Relaxed structures from a DFT study of Nb on Y's site in YAl3N4 (Cm)

They can include metastable forms and reference structures, such as a clean host or a free molecule. Learned potentials proposed many of the starting structures, and made any amorphous part.

A periodic cell (Al27N36NbY8, charge +2), relaxed in r2SCAN with forces of up to 0.50 eV/Å left:
72
Lattice="0 -9.8123 0 9.1326 0 5.0285 -8.6343 -4.9061 5.0669" pbc="T T T"
N 0.128 -8.37 1.211
N 0.125 -1.443 1.213
N 0.154 -4.906 1.323
Al 1.897 -8.208 2.068
Al 1.859 -4.906 2.082
Al 1.895 -1.602 2.067
Al -1.38 -8.204 2.434
Al -1.347 -4.904 2.416
Al -1.381 -1.604 2.436
N -1.214 -9.809 3.412
N -1.193 -6.565 3.377
N 4.715 -4.907 3.416
N -1.193 -3.243 3.378
N 4.753 -8.188 3.458
N 4.752 -1.624 3.457
N 1.285 -8.18 3.889
N 1.289 -4.904 3.939
N 1.286 -1.629 3.889
N -4.64 -9.81 3.966
N -4.648 -6.522 3.987
N -4.648 -3.288 3.987
Al 0.4 -9.811 4.439
Al 0.414 -6.543 4.425
Al 0.414 -3.267 4.426
Al -5.521 -11.446 4.482
Al -5.523 -8.176 4.483
Al 6.333 -8.127 4.503
Al 6.325 -4.905 4.451
Al 6.332 -1.683 4.502
Al -5.503 -4.905 4.551
Y 3.205 -8.155 5.043
Y -2.683 -6.526 5.044
Y 3.214 -4.908 5.036
Y -2.684 -3.286 5.044
Y 3.204 -1.658 5.043
Y -8.619 -11.448 5.061
Y -2.704 -9.814 5.051
Y -8.618 -8.176 5.063
N -2.567 -11.465 6.385
N 3.336 -9.812 6.366
N -2.568 -8.162 6.384
N 3.325 -6.518 6.423
N -2.513 -4.906 6.445
N 3.325 -3.296 6.423
N -5.845 -11.469 6.518
N 0.101 -9.81 6.479
N -5.845 -8.154 6.519
N 6.013 -8.171 6.495
N 0.12 -6.544 6.508
N -5.776 -4.906 6.543
N 6.013 -4.904 6.491
N 0.119 -3.267 6.507
N 6.013 -1.638 6.494
Al -0.861 -11.439 7.128
Al 5.032 -9.811 7.125
Al -0.862 -8.183 7.128
Al 5.044 -6.521 7.141
Al -0.794 -4.905 7.103
Al 5.044 -3.287 7.14
Al 1.843 -13.041 7.5
Al -4.035 -11.457 7.51
Al 1.86 -9.812 7.481
Al -4.035 -8.168 7.51
Al 1.844 -6.583 7.501
Al -4.011 -4.906 7.531
N 1.985 -11.434 8.49
N 1.983 -8.191 8.49
N 1.869 -4.905 8.655
N -1.402 -11.439 9.009
N -1.402 -8.182 9.01
N -1.238 -4.902 9.131
Nb 0.493 -4.91 10.082

A periodic cell (Al27N36NbY8), relaxed in r2SCAN with forces of up to 0.35 eV/Å left:
72
Lattice="0 -9.8123 0 9.1326 0 5.0285 -8.6343 -4.9061 5.0669" pbc="T T T"
Y 0.015 -6.684 0.028
Y 0.016 -3.129 0.029
N 0.142 -8.442 1.33
N 0.137 -4.907 1.275
N 0.146 -1.373 1.328
Al 1.831 -8.255 2.095
Al 1.817 -4.907 2.067
Al 1.832 -1.558 2.093
Al -1.32 -4.906 2.404
Al -1.32 -11.379 2.452
Al -1.321 -8.244 2.452
N -1.185 -6.566 3.383
N 4.692 -4.908 3.437
N -1.186 -3.245 3.384
N -1.247 -9.812 3.517
N 4.749 -8.191 3.458
N 4.749 -1.622 3.458
N 1.278 -4.906 3.945
N 1.298 -11.436 3.968
N -4.645 -9.811 3.981
N 1.298 -8.187 3.971
N -4.646 -6.531 3.997
N -4.648 -3.281 3.998
Al 0.41 -6.552 4.444
Al 0.411 -3.26 4.443
Al -5.539 -11.445 4.499
Al 0.391 -9.813 4.503
Al -5.539 -8.179 4.499
Al 6.346 -8.132 4.486
Al 6.329 -4.906 4.466
Al 6.347 -1.678 4.487
Al -5.509 -4.907 4.566
Y -2.679 -6.549 5.028
Y -2.68 -3.264 5.027
Y -2.741 -9.815 5.102
Y 3.231 -8.172 5.057
Y 3.194 -4.909 5.058
Y 3.229 -1.644 5.058
N -2.584 -11.476 6.414
N 3.341 -9.814 6.392
N -2.584 -8.151 6.414
N 3.321 -6.531 6.43
N -2.549 -4.907 6.387
N 3.32 -3.286 6.431
N -5.858 -11.476 6.535
N 0.087 -9.811 6.527
N -5.856 -8.15 6.536
N 6.018 -8.178 6.506
N 0.092 -6.545 6.497
N 6.002 -4.905 6.51
N 0.094 -3.266 6.497
N 6.018 -1.633 6.506
N -5.751 -4.906 6.567
Al 5.047 -9.812 7.14
Al 5.043 -6.53 7.148
Al -0.838 -4.905 7.068
Al 5.042 -3.281 7.149
Al -0.878 -11.439 7.163
Al -0.879 -8.185 7.164
Al 1.826 -13.034 7.531
Al -4.065 -11.465 7.525
Al 1.859 -9.813 7.518
Al -4.064 -8.162 7.526
Al 1.828 -6.591 7.528
Al -4.017 -4.906 7.523
N 1.995 -11.42 8.496
N 1.994 -8.205 8.495
N 1.932 -4.908 8.573
N -1.426 -11.422 9.027
N -1.428 -8.201 9.027
N -1.352 -4.903 9.017
Nb 0.429 -4.907 9.819

A periodic cell (Al27N36NbY8, atomic moments summing to 1.5 μB), relaxed in r2SCAN with forces of up to 0.16 eV/Å left:
72
Lattice="0 -9.8123 0 9.1326 0 5.0285 -8.6343 -4.9061 5.0669" pbc="T T T"
Y 0.009 -6.655 0.04
Y 0.009 -3.158 0.04
N 0.135 -4.906 1.292
N 0.143 -8.381 1.36
N 0.14 -1.433 1.361
Al 1.847 -8.237 2.098
Al 1.825 -4.905 2.074
Al 1.845 -1.576 2.097
Al -1.328 -4.906 2.427
Al -1.343 -11.394 2.461
Al -1.342 -8.23 2.46
N -1.194 -6.56 3.402
N 4.71 -4.908 3.43
N -1.197 -3.252 3.403
N -1.25 -9.812 3.513
N 4.742 -8.191 3.452
N 4.741 -1.625 3.452
N 1.277 -4.905 3.946
N -4.658 -9.812 3.983
N 1.299 -8.186 3.971
N -4.654 -6.529 3.984
N -4.656 -3.281 3.985
N 1.298 -1.626 3.969
Al -5.545 -11.452 4.492
Al 0.39 -9.812 4.497
Al -5.544 -8.172 4.492
Al 6.359 -8.167 4.472
Al 0.408 -6.552 4.454
Al -5.542 -4.906 4.529
Al 6.339 -4.906 4.461
Al 0.406 -3.26 4.455
Al 6.359 -1.646 4.472
Y -2.695 -6.541 5.035
Y 3.204 -4.907 5.039
Y -2.698 -3.275 5.036
Y -2.746 -9.813 5.098
Y 3.233 -8.172 5.055
Y 3.231 -1.64 5.054
N -2.577 -11.474 6.412
N 3.337 -9.813 6.4
N -2.577 -8.154 6.411
N 3.336 -6.528 6.408
N -2.55 -4.908 6.391
N 3.335 -3.285 6.407
N -5.85 -11.468 6.534
N 0.09 -9.812 6.522
N -5.85 -8.156 6.534
N 6.016 -8.181 6.509
N 0.099 -6.547 6.498
N -5.767 -4.907 6.549
N 6.015 -4.905 6.505
N 0.1 -3.265 6.498
N 6.015 -1.63 6.509
Al 5.042 -9.811 7.142
Al 5.049 -6.53 7.138
Al -0.839 -4.906 7.099
Al 5.047 -3.28 7.138
Al -0.87 -11.444 7.154
Al -0.87 -8.181 7.153
Al -4.055 -11.465 7.526
Al 1.852 -9.812 7.518
Al -4.055 -8.162 7.525
Al 1.845 -6.57 7.503
Al -4.021 -4.908 7.519
Al 1.844 -3.242 7.504
N 1.978 -11.439 8.493
N 1.979 -8.187 8.493
N 1.913 -4.906 8.525
N -1.416 -11.438 9.022
N -1.416 -8.186 9.022
N -1.353 -4.906 8.999
Nb 0.466 -4.908 9.958

A periodic cell (Al27N36NbY8, charge -2, atomic moments summing to 1.3 μB), relaxed in r2SCAN with forces of up to 0.26 eV/Å left:
72
Lattice="0 -9.8123 0 9.1326 0 5.0285 -8.6343 -4.9061 5.0669" pbc="T T T"
N 0.133 -4.909 1.285
N 0.098 -8.384 1.394
N 0.091 -1.424 1.382
Al 1.821 -4.907 2.082
Al 1.806 -1.493 2.146
Al 1.81 -8.314 2.154
Al -1.374 -4.904 2.387
Al -1.367 -11.394 2.486
N 2.897 -9.812 2.516
Al -1.366 -8.226 2.488
Al 4.733 -9.813 2.647
N -1.278 -6.521 3.4
N 4.76 -4.907 3.414
N -1.278 -3.285 3.4
N -1.309 -9.811 3.534
N 4.928 -8.117 3.513
N 4.925 -1.697 3.514
N -4.696 -9.807 3.917
N -4.669 -6.524 3.873
N 1.25 -4.905 3.949
N -4.675 -3.285 3.872
N 1.133 -11.483 4.011
N 1.136 -8.138 4.017
Al -5.75 -4.908 4.251
Al -5.559 -11.483 4.412
Al -5.558 -8.135 4.414
Al 0.32 -9.812 4.519
Al 6.476 -8.164 4.526
Al 0.325 -6.528 4.462
Al 6.395 -4.905 4.454
Al 0.325 -3.282 4.461
Al 6.474 -1.647 4.528
Y 3.185 -8.232 4.843
Y 3.181 -1.575 4.842
Nb -8.335 -4.894 4.937
Y -2.768 -6.515 5.046
Y 3.217 -4.906 5.008
Y -2.772 -3.304 5.043
Y -8.524 -11.59 5.095
Y -2.818 -9.813 5.079
Y -8.523 -8.046 5.103
N 3.336 -9.811 6.286
N 3.341 -6.612 6.269
N 3.334 -3.2 6.266
N -2.572 -11.47 6.378
N -2.572 -8.16 6.382
N 0.031 -6.569 6.445
N -2.544 -4.908 6.44
N 5.988 -4.904 6.436
N 0.033 -3.244 6.445
N -5.845 -11.491 6.548
N 0.073 -9.812 6.523
N 6.048 -8.19 6.51
N -5.848 -8.133 6.548
N 6.045 -1.62 6.512
Al -0.866 -11.443 7.135
Al 5.026 -9.809 7.07
Al -0.866 -8.181 7.137
Al 5.035 -6.568 7.052
Al 5.029 -3.241 7.052
Al -0.793 -4.905 7.151
Al 1.807 -6.611 7.33
Al 1.804 -3.2 7.336
Al 1.867 -9.808 7.438
Al -4.001 -11.469 7.537
Al -4.005 -8.157 7.538
N 1.799 -4.907 8.113
N 1.983 -11.432 8.398
N 1.981 -8.185 8.401
N -1.319 -11.422 9.03
N -1.316 -8.199 9.033
N -1.202 -4.908 9.056

A periodic cell (Al27N36NbY8, charge -4), relaxed in r2SCAN with forces of up to 0.16 eV/Å left:
72
Lattice="0 -9.8123 0 9.1326 0 5.0285 -8.6343 -4.9061 5.0669" pbc="T T T"
N 0.164 -8.367 1.202
N 0.152 -4.896 1.172
N 0.162 -1.417 1.195
Al 1.838 -8.262 1.994
Al 1.811 -4.898 1.982
Al 1.836 -1.526 1.991
Al -1.318 -8.224 2.314
Al -1.348 -4.892 2.257
Al -1.319 -1.561 2.308
Al 4.522 -6.536 2.495
Al 4.519 -3.267 2.492
Al 4.669 -9.806 2.584
N -1.237 -6.538 3.189
N -1.236 -3.244 3.183
N -1.223 -9.799 3.409
N 4.656 -8.13 3.543
N 4.592 -4.899 3.51
N 4.661 -1.673 3.539
N 1.301 -8.197 3.844
N 1.271 -4.899 3.826
N 1.3 -1.597 3.842
N 7.129 -6.502 3.947
N 7.137 -3.293 3.943
N -4.555 -9.799 3.981
N -4.451 -13.044 4.08
N -4.449 -6.552 4.083
Al 0.357 -6.57 4.218
Al 0.356 -3.227 4.213
N 7.004 -9.8 4.305
Al 0.402 -9.803 4.39
Al -5.415 -11.438 4.548
Al -5.416 -8.16 4.542
Al 6.261 -4.896 4.463
Al 6.272 -1.677 4.546
Al 6.266 -8.116 4.551
Al -5.263 -4.895 4.737
Y 3.121 -11.499 5.118
Y -2.665 -9.815 5.064
Y 3.118 -8.096 5.125
Y -2.44 -6.533 5.131
Y -2.441 -3.283 5.13
Y 3.084 -4.89 5.153
N -0.194 -6.672 6.005
N -0.201 -3.145 5.995
N -2.654 -11.424 6.447
N 3.357 -9.8 6.361
N -2.656 -8.207 6.445
N -5.82 -11.455 6.52
N 0.119 -9.81 6.528
N -5.826 -8.15 6.516
N 5.959 -8.138 6.538
N 3.289 -6.485 6.547
N 5.955 -4.892 6.474
N 3.29 -3.291 6.545
N 5.961 -1.645 6.534
N -2.486 -4.908 6.551
N -5.65 -4.896 6.654
Al -0.527 -4.902 6.935
Al -0.884 -11.497 7.105
Al 5.059 -9.799 7.126
Al -0.888 -8.134 7.103
Al 5.056 -6.511 7.223
Al 5.057 -3.27 7.221
Al 1.94 -9.801 7.563
Al 1.911 -13.17 7.876
Al 1.894 -6.418 7.869
N 2.155 -11.373 8.544
N 2.152 -8.221 8.533
N 2.341 -4.889 8.88
Nb 0.321 -4.885 9.538
Y 0.501 -11.58 9.984
Y 0.511 -8.02 9.985

A periodic cell (Al27N36NbY8, charge -3, atomic moments summing to 0.7 μB), relaxed in r2SCAN with forces of up to 0.17 eV/Å left:
72
Lattice="0 -9.8123 0 9.1326 0 5.0285 -8.6343 -4.9061 5.0669" pbc="T T T"
N 0.142 -4.91 1.271
N 0.063 -8.379 1.428
N 0.044 -1.43 1.403
Al 1.806 -8.321 2.09
Al 1.823 -4.907 2.082
Al 1.791 -1.48 2.085
Al -1.363 -4.907 2.377
Al -1.395 -11.395 2.491
N 2.895 -9.813 2.526
Al -1.39 -8.227 2.496
Al 4.735 -9.816 2.655
N -1.28 -6.514 3.406
N 4.784 -4.907 3.428
N -1.28 -3.295 3.401
N 4.934 -8.119 3.516
N 4.925 -1.702 3.519
N -1.346 -9.812 3.555
N -4.723 -9.804 3.908
N -4.642 -6.516 3.863
N -4.639 -3.284 3.859
N 1.118 -11.475 4.006
N 1.126 -8.143 4.013
N 1.25 -4.904 3.951
Al -5.745 -4.899 4.305
Al -5.571 -11.513 4.401
Al -5.571 -8.104 4.402
Al 0.302 -9.81 4.512
Al 6.491 -8.177 4.528
Al 0.324 -6.532 4.46
Al 6.421 -4.906 4.464
Al 0.323 -3.278 4.458
Al 6.481 -1.643 4.534
Y 3.174 -8.22 4.82
Y 3.164 -1.583 4.824
Nb -8.278 -4.88 4.94
Y -2.756 -6.516 5.049
Y 3.222 -4.903 5.001
Y -2.756 -3.305 5.048
Y -8.487 -11.629 5.09
Y -2.858 -9.815 5.093
Y -8.494 -8.019 5.107
N 3.332 -9.806 6.26
N 3.342 -6.61 6.266
N 3.331 -3.202 6.268
N -2.564 -11.472 6.387
N -2.569 -8.161 6.392
N 0.033 -6.569 6.444
N -2.548 -4.912 6.446
N 5.995 -4.904 6.433
N 0.033 -3.248 6.444
N 0.067 -9.812 6.518
N 6.037 -8.193 6.512
N 6.027 -1.613 6.513
N -5.821 -11.47 6.565
N -5.833 -8.148 6.562
Al 5.039 -6.569 7.047
Al 5.033 -3.236 7.046
Al -0.856 -11.445 7.144
Al 5.01 -9.806 7.067
Al -0.859 -8.183 7.144
Al -0.794 -4.907 7.171
Al 1.808 -6.608 7.335
Al 1.864 -9.805 7.416
Al 1.802 -3.207 7.353
Al -4.001 -8.16 7.55
Al -3.99 -11.467 7.551
N 1.799 -4.915 8.126
N 1.99 -11.419 8.366
N 1.979 -8.189 8.373
N -1.304 -11.43 9.036
N -1.3 -8.195 9.04
N -1.231 -4.917 9.057

A periodic cell (Al27N36NbY8, charge -3, atomic moments summing to 1.9 μB), relaxed in r2SCAN:
72
Lattice="0 -9.8123 0 9.1326 0 5.0285 -8.6343 -4.9061 5.0669" pbc="T T T"
N 0.135 -4.905 1.289
N 0.093 -8.366 1.381
N 0.088 -1.445 1.382
Al 1.798 -8.302 2.131
Al 1.813 -4.906 2.088
Al 1.794 -1.505 2.131
Al -1.364 -4.905 2.385
Al -1.36 -11.404 2.481
N 2.879 -9.812 2.517
Al -1.357 -8.221 2.481
Al 4.725 -9.815 2.651
N -1.283 -6.52 3.41
N 4.734 -4.908 3.441
N -1.286 -3.292 3.413
N -1.305 -9.812 3.527
N 4.921 -8.113 3.509
N 4.919 -1.704 3.509
N -4.69 -9.808 3.914
N -4.649 -6.532 3.872
N -4.653 -3.275 3.866
N 1.125 -11.486 4.009
N 1.126 -8.136 4.009
N 1.25 -4.904 3.964
Al -5.73 -4.906 4.233
Al -5.555 -11.486 4.408
Al -5.555 -8.134 4.413
Al 0.322 -9.811 4.511
Al 6.484 -8.169 4.517
Al 0.319 -6.526 4.471
Al 6.38 -4.904 4.462
Al 0.318 -3.283 4.473
Al 6.483 -1.641 4.517
Y 3.176 -8.223 4.836
Y 3.176 -1.58 4.833
Nb -8.321 -4.903 4.933
Y -8.519 -11.589 5.055
Y -2.813 -9.814 5.073
Y -8.519 -8.032 5.058
Y -2.764 -6.519 5.054
Y 3.202 -4.907 5.058
Y -2.771 -3.299 5.055
N 3.355 -9.81 6.265
N 3.341 -6.639 6.286
N 3.336 -3.172 6.279
N -2.577 -11.458 6.388
N -2.577 -8.171 6.389
N -2.557 -4.909 6.44
N 5.983 -4.904 6.442
N 0.071 -9.811 6.51
N 6.056 -8.192 6.509
N 0.022 -6.566 6.452
N 0.021 -3.244 6.452
N 6.054 -1.617 6.509
N -5.832 -11.479 6.558
N -5.834 -8.144 6.555
Al 5.034 -3.226 7.048
Al -0.869 -11.441 7.14
Al 5.036 -9.809 7.065
Al -0.868 -8.181 7.14
Al 5.038 -6.582 7.051
Al -0.808 -4.904 7.178
Al 1.881 -9.811 7.412
Al 1.795 -6.612 7.388
Al 1.793 -3.201 7.386
Al -4.011 -11.459 7.548
Al -4.014 -8.168 7.547
N 1.893 -4.906 8.071
N 2.008 -11.402 8.384
N 2.008 -8.223 8.386
N -1.333 -11.409 9.024
N -1.333 -8.211 9.025
N -1.271 -4.905 9.051

A periodic cell (Al27N36NbY8, charge -1, atomic moments summing to 0.7 μB), relaxed in r2SCAN with forces of up to 0.22 eV/Å left:
72
Lattice="0 -9.8123 0 9.1326 0 5.0285 -8.6343 -4.9061 5.0669" pbc="T T T"
Y 0.003 -6.727 0.033
Y 0.005 -3.087 0.034
N 0.13 -4.906 1.26
N 0.167 -8.415 1.401
N 0.165 -1.401 1.4
Al 1.847 -8.255 2.112
Al 1.807 -4.907 2.057
Al 1.845 -1.559 2.11
Al -1.312 -4.906 2.408
Al -1.318 -11.382 2.464
Al -1.317 -8.241 2.463
N 4.753 -8.187 3.449
N -1.186 -6.558 3.396
N 4.691 -4.908 3.439
N -1.192 -3.253 3.397
N -1.248 -9.812 3.538
N 4.75 -1.629 3.451
N 1.274 -4.905 3.938
N 1.315 -11.439 3.997
N -4.651 -9.811 3.984
N 1.319 -8.186 3.999
N -4.659 -6.529 3.99
N -4.661 -3.281 3.99
Al -5.549 -11.448 4.497
Al 0.401 -9.812 4.511
Al -5.548 -8.176 4.497
Al 6.393 -8.158 4.451
Al 0.412 -6.555 4.453
Al -5.556 -4.906 4.543
Al 6.334 -4.906 4.461
Al 0.407 -3.257 4.453
Al 6.391 -1.655 4.453
Y -2.692 -6.558 5.019
Y -2.696 -3.26 5.021
Y 3.25 -11.447 5.065
Y -2.75 -9.812 5.105
Y 3.255 -8.171 5.063
Y 3.188 -4.913 5.054
N -2.581 -11.474 6.413
N 3.347 -9.811 6.406
N -2.581 -8.154 6.413
N 3.326 -6.53 6.423
N -2.559 -4.909 6.353
N 3.322 -3.284 6.42
N -5.846 -11.47 6.535
N 0.09 -9.812 6.528
N -5.846 -8.156 6.537
N 6.023 -8.181 6.511
N 0.089 -6.548 6.477
N 6.006 -4.904 6.512
N 0.092 -3.265 6.479
N 6.023 -1.632 6.512
N -5.74 -4.908 6.565
Al 5.055 -9.812 7.144
Al 5.044 -6.53 7.143
Al -0.849 -4.906 7.062
Al 5.04 -3.28 7.142
Al -0.873 -11.443 7.159
Al -0.873 -8.183 7.16
Al 1.822 -13.051 7.535
Al -4.06 -11.464 7.528
Al 1.855 -9.811 7.525
Al -4.059 -8.163 7.527
Al 1.824 -6.572 7.532
Al -4.004 -4.908 7.518
N 1.987 -11.424 8.494
N 1.987 -8.2 8.495
N 1.906 -4.907 8.526
N -1.407 -4.909 8.925
N -1.43 -11.411 9.012
N -1.43 -8.211 9.014
Nb 0.38 -4.903 9.874

A periodic cell (Al27N36NbY8, charge +1, atomic moments summing to 0.8 μB), relaxed in r2SCAN with forces of up to 0.18 eV/Å left:
72
Lattice="0 -9.8123 0 9.1326 0 5.0285 -8.6343 -4.9061 5.0669" pbc="T T T"
Y -0.002 -6.589 0.014
N 0.203 -8.359 1.284
N 0.147 -4.91 1.308
N 0.062 -1.456 1.276
Al 1.904 -8.217 2.084
Al 1.847 -4.91 2.075
Al 1.839 -1.594 2.065
Al -1.339 -8.217 2.433
Al -1.34 -4.903 2.418
Al -1.39 -11.414 2.451
N 4.75 -8.209 3.44
N -1.185 -6.565 3.377
N 4.716 -4.913 3.417
N -1.21 -3.255 3.398
N -1.229 -9.803 3.453
N 4.746 -1.643 3.452
N 1.307 -8.185 3.931
N 1.284 -4.904 3.938
N 1.277 -1.629 3.911
N -4.649 -9.808 3.966
N -4.647 -6.522 3.978
N -4.654 -3.281 3.98
Al 0.417 -6.55 4.434
Al 0.4 -3.267 4.436
Al -5.534 -11.446 4.484
Al 0.396 -9.808 4.461
Al -5.531 -8.17 4.475
Al 6.357 -8.187 4.476
Al -5.526 -4.903 4.528
Al 6.334 -4.921 4.451
Al 6.343 -1.687 4.484
Y 3.234 -8.158 5.048
Y -2.68 -6.546 5.028
Y 3.212 -4.895 5.032
Y -2.699 -3.292 5.046
Y 3.205 -1.637 5.032
Y -2.724 -9.815 5.066
Y -8.608 -8.141 5.076
N -2.566 -11.471 6.388
N 3.336 -9.808 6.376
N -2.572 -8.163 6.393
N 3.337 -6.51 6.409
N -2.528 -4.927 6.415
N 3.323 -3.273 6.403
N -5.828 -11.464 6.528
N 0.098 -9.816 6.494
N -5.862 -8.153 6.512
N 6.028 -8.183 6.49
N 0.117 -6.55 6.495
N -5.776 -4.921 6.536
N 6.014 -4.904 6.492
N 0.106 -3.27 6.496
N 6.001 -1.641 6.502
Al -0.863 -11.449 7.132
Al 5.037 -9.817 7.125
Al -0.862 -8.187 7.136
Al 5.054 -6.524 7.129
Al -0.814 -4.924 7.108
Al 5.036 -3.279 7.135
Al 1.839 -13.038 7.493
Al -4.031 -11.466 7.514
Al 1.857 -9.802 7.493
Al -4.049 -8.171 7.508
Al 1.852 -6.551 7.497
Al -4.017 -4.93 7.516
N 1.973 -11.425 8.493
N 1.986 -8.171 8.477
N 1.886 -4.867 8.581
N -1.415 -11.461 9.004
N -1.399 -8.203 9.015
N -1.289 -4.963 9.059
Nb 0.493 -4.898 10.054

A periodic cell (Al54N72NbY17, charge +2), relaxed in r2SCAN with forces of up to 0.13 eV/Å left:
144
Lattice="-6.4205 -3.2708 -10.0826 -5.9223 -11.4476 0.0128 -11.8446 6.5415 0.0256" pbc="T T T"
Y -12.321 -11.453 -10.054
Y -18.255 -9.808 -10.052
Y -12.329 -8.179 -10.067
Y -18.248 -6.538 -10.056
Y -18.241 -3.267 -10.053
Y -18.238 0.006 -10.046
N -12.198 -13.278 -8.839
N -18.123 1.828 -8.83
N -12.182 -9.827 -8.722
N -18.107 -8.171 -8.704
N -12.187 -6.543 -8.717
N -18.122 -4.904 -8.698
N -12.195 -3.274 -8.725
N -18.106 -1.619 -8.709
N -12.198 -0.006 -8.724
N -15.443 -9.812 -8.599
N -21.335 -8.175 -8.565
N -9.519 -8.181 -8.611
N -15.442 -6.54 -8.6
N -21.393 -4.923 -8.586
N -9.513 -4.907 -8.616
N -15.446 -3.271 -8.602
N -9.516 -1.636 -8.618
N -15.473 0.017 -8.607
Al -10.48 -9.808 -7.973
Al -16.4 -8.171 -7.967
Al -22.272 -6.569 -7.96
Al -10.49 -6.554 -7.973
Al -16.407 -4.907 -7.968
Al -10.504 -3.273 -7.978
Al -16.398 -1.642 -7.965
Al -10.496 0.012 -7.98
Al -16.351 1.664 -7.979
Al -13.677 -9.809 -7.626
Al -19.559 -8.175 -7.567
Al -13.675 -6.542 -7.612
Al -19.595 -4.904 -7.585
Al -7.787 -4.876 -7.638
Al -13.678 -3.276 -7.612
Al -7.789 -1.668 -7.64
Al -19.6 -1.635 -7.612
Al -13.672 -0.003 -7.605
N -13.52 -11.484 -6.691
N -7.595 -6.506 -6.702
N -7.622 -3.271 -6.659
N -13.549 -8.187 -6.619
N -19.485 -6.536 -6.583
N -13.55 -4.911 -6.617
N -19.482 -3.258 -6.6
N -13.559 -1.638 -6.625
N -13.55 1.63 -6.618
N -5.128 -1.641 -6.182
N -16.977 1.646 -6.163
N -11.039 -9.817 -6.108
N -16.972 -8.174 -6.093
N -11.034 -6.547 -6.104
N -16.973 -4.903 -6.094
N -11.048 -3.273 -6.115
N -16.96 -1.633 -6.098
N -11.043 -0.003 -6.111
Al -11.928 -11.45 -5.627
Al -11.93 -8.18 -5.591
Al -17.854 -6.539 -5.583
Al -11.934 -4.913 -5.594
Al -17.852 -3.265 -5.595
Al -6.011 -3.268 -5.627
Al -11.939 -1.638 -5.598
Al -17.843 0.005 -5.612
Al -11.932 1.631 -5.588
Y -9.098 0.008 -5.057
Y -9.12 -9.828 -4.995
Y -15.044 -8.154 -4.998
Y -9.087 -6.544 -5.046
Y -15.047 -4.908 -5.003
Y -9.124 -3.27 -5.026
Y -15.035 -1.658 -4.99
Y -3.218 -1.621 -5.013
Y -15.056 1.633 -5.016
N -8.966 -8.173 -3.68
N -8.978 -4.913 -3.691
N -8.978 -1.621 -3.698
N -14.904 -0.003 -3.668
N -8.977 1.636 -3.693
N -14.887 3.273 -3.669
N -8.922 -11.453 -3.605
N -14.929 -6.518 -3.613
N -6.304 -6.532 -3.59
N -14.934 -3.301 -3.61
N -6.292 -3.262 -3.586
N -12.25 -1.648 -3.556
N -6.286 -0.002 -3.581
N -12.229 1.63 -3.554
N -12.232 -8.174 -3.541
N -18.129 -6.541 -3.513
N -12.242 -4.91 -3.549
N -18.135 -3.269 -3.518
Al -7.275 -1.631 -2.952
Al -7.264 -8.16 -2.938
Al -13.201 -6.532 -2.908
Al -19.048 -4.908 -2.93
Al -7.272 -4.901 -2.947
Al -13.203 -3.286 -2.909
Al -13.196 -0.006 -2.928
Al -7.273 1.639 -2.947
Al -13.186 3.256 -2.924
Al -10.451 -8.172 -2.567
Al -10.462 -4.911 -2.576
Al -4.523 -3.265 -2.58
Al -10.464 -1.638 -2.583
Al -16.387 0.018 -2.564
Al -4.529 0.001 -2.57
Al -10.461 1.614 -2.58
Al -16.408 -6.588 -2.535
Al -16.413 -3.226 -2.536
N -10.284 -9.822 -1.568
N -10.334 -6.544 -1.58
N -4.409 -4.895 -1.596
N -10.339 -3.272 -1.596
N -16.278 -1.61 -1.554
N -4.363 -1.623 -1.575
N -10.337 -0.009 -1.591
N -10.35 3.244 -1.57
N -16.384 -4.906 -1.387
N -7.81 -8.161 -1.061
N -7.83 -4.901 -1.079
N -7.829 -1.635 -1.085
N -13.755 -0.007 -1.054
N -7.834 1.636 -1.077
N -13.789 -6.527 -1.037
N -13.787 -3.284 -1.035
N -1.73 0.001 -0.957
N -13.733 3.258 -1.046
Al -8.723 -6.524 -0.555
Al -8.724 -3.268 -0.567
Al -8.722 -0.005 -0.565
Al -8.724 3.261 -0.556
Al -8.712 -9.76 -0.513
Al -14.627 -4.905 -0.466
Al -2.789 -1.686 -0.52
Al -14.648 -1.628 -0.539
Al -14.643 1.623 -0.538
Nb -17.765 -4.906 0.03
Y -5.91 -1.639 0.01
Y -5.905 1.63 0.006
